Computed values

With HISS, we obtain for Bi3 La4 Sb1 Y4 [I4mm] a computed E_gap of 0.00 eV.
Calculations on a (101)-oriented surface of Al1 Fe2 [I4/mmm] (13.6 Å thin film) with HISS yield a computed E_gap of 0.00 eV.
With r2SCAN meta-GGA, we obtain for Al2 Ga1 In3 N6 [C2] a computed E_gap of 1.44 eV.
With HSE06+D3(BJ), we obtain for Zr2TiSnTe8 [P2/m] a computed E_gap of 0.00 eV.
With TASK, we obtain for a (110)-oriented surface of fluorite-type radium difluoride (11.2 Å thin film) (remark: doubtful: the result may have an error that comes from the set-up or the analysis) a computed E_gap of 6.42 eV.
Calculations on the (010) surface of Mg2Zn2Se3Te [Cm] (8.3 Å film) with HISS yield a computed E_gap of 3.56 eV.
Calculations on a (10-11)-oriented surface of Nb2 Ni6 Ta5 [R-3m] (8.3 Å thin film) with HISS yield a computed E_gap of 0.00 eV.
Calculations on a (101) film of Pd2AgCu3 (about 8 Å thick ({310} on the underlying cubic axes), with Au for the outermost Cu) with HSE06 hybrid DFT yield a computed E_gap of 0.00 eV.